Simulation summary

Q: What does r2SCAN+rVV10 give for VMoN2 (space group P-3m1)?
A: The density of states N(E) averaged over approximately E_F ± 0.2 eV is 0.478 states/eV per atom and the mean carrier speed at the Fermi energy is 4.925 10⁵ m/s.

Task: estimate the DFT (PBEsol) result for Ta2WSi6(001) surface (space group C222, No. 21) (6.5 Å slab).
Answer: density of states N(E) averaged over approximately E_F ± 0.2 eV 0.781 states/eV per atom

Q: What does r2SCAN meta-GGA give for FeB-type titanium monosilicide(100) surface (space group Pnma, No. 62) (9.8 Å slab)?
A: The density of states N(E) averaged over approximately E_F ± 0.2 eV is 0.507 states/eV per atom.

Q: What does DFT (PBEsol) give for PdAu (space group R-3m, No. 166)?
A: The density of states N(E) averaged over approximately E_F ± 0.2 eV is 0.646 states/eV per atom and the mean carrier speed at the Fermi energy is 5.191 10⁵ m/s.

Q: What does r2SCAN meta-GGA give for the (010) surface of HfWO4 (space group Cmmm) (6.9 Å film)?
A: The density of states N(E) averaged over approximately E_F ± 0.2 eV is 0.638 states/eV per atom.

Task: estimate the optB88-vdW result for hexagonal close-packed metallic lead(0001) surface (11.7 Å slab).
Answer: density of states N(E) averaged over approximately E_F ± 0.2 eV 0.560 states/eV per atom

Task: estimate the r2SCAN+D3(BJ) result for a nanosheet of NbSnS4 (space group P2/m, No. 10) (4L).
Answer: density of states N(E) averaged over approximately E_F ± 0.2 eV 0.425 states/eV per atom

Q: What does DFT (PBEsol) give for CoNiSi2 (space group Pmn21, No. 31)?
A: The density of states N(E) averaged over approximately E_F ± 0.2 eV is 0.335 states/eV per atom.

Task: estimate the DFT (PBEsol) result for C54 titanium disilicide(100) surface (3.6 Å slab).
Answer: density of states N(E) averaged over approximately E_F ± 0.2 eV 0.681 states/eV per atom

Q: What does DFT (PBE) give for half-Heusler LiInSn(110) surface (space group F-43m, No. 216) (7.1 Å slab)?
A: The density of states N(E) averaged over approximately E_F ± 0.2 eV is 0.209 states/eV per atom.

Q: What does r2SCAN+D3(BJ) give for CaSiGe (space group R3m, No. 160)?
A: The density of states N(E) averaged over approximately E_F ± 0.2 eV is 0.185 states/eV per atom and the mean carrier speed at the Fermi energy is 4.144 10⁵ m/s.

Q: What does DFT (PBE) give for tungsten diphosphide(100) surface (space group C2/m, No. 12) (14.9 Å slab)?
A: The density of states N(E) averaged over approximately E_F ± 0.2 eV is 0.442 states/eV per atom.